DFT results

With DFT-r2SCAN, we obtain for 7 atomic layers of N-terminated rocksalt TaN(111) between MnP-type NiSi(010) leads (stack listed bottom to top, 3:10:3 surface unit cells, maximum strain 2.3%, twist between close-packed rows of successive crystals 7° then 7°) (remark: an idealized interface; a layer is distorted or partly rebuilt) a sum of net atomic Bader charges in the bottom NiSi per unit area of 5.2 e/nm², a TaN net Bader charge per unit interface area of -10.4 e/nm² and a net Bader charge per unit area of the upper NiSi of 5.2 e/nm².
With DFT-r2SCAN, we obtain for the MnP-type NiSi(010) / 7 atomic planes of Ti-terminated rock-salt TiN(111) / MnP-type NiSi(010) junction (listed from the bottom up, matched at 4:15:4 surface cells, strained by up to 3.7%, each crystal's close-packed rows turned from the last one's by 5° then 5°) (remark: an idealized interface) a sum of net atomic Bader charges in the bottom NiSi per unit area of -7.0 e/nm², a TiN net Bader charge per unit interface area of 14.0 e/nm² and a net Bader charge per unit area of the upper NiSi of -7.0 e/nm².